{"compound": "tetragonal intermetallic LaRu4Ir4Ga8", "space_group": "I4/mmm", "method": "GGA-PBEsol", "mean linear thermal expansion at 300 K in the full quasi-harmonic approximation by PBEsol [10⁻⁶/K]": 10.2, "share of the other modes' expansion at 300 K that stiffening modes cancel, by PBEsol [%]": 0.0}
{"compound": "orthorhombic niobium cobalt phosphide (NbCoP2)", "space_group": "Pnma", "method": "r²SCAN", "density [g/cm³]": 6.58, "energy above competing phases [meV/atom]": 30, "cohesive energy [eV/atom]": 5.26, "states at Fermi level [per eV per atom]": 0.47}
{"compound": "LiScTe2", "space_group": "P-3m1", "method": "r2SCAN+rVV10", "density [g/cm³]": 4.99, "energy above competing phases [meV/atom]": -52, "cohesive energy [eV/atom]": 4.11}
{"compound": "TaRhP", "space_group": "Pnma", "method": "r²SCAN", "net magnetic moment [μB/atom]": 0.00}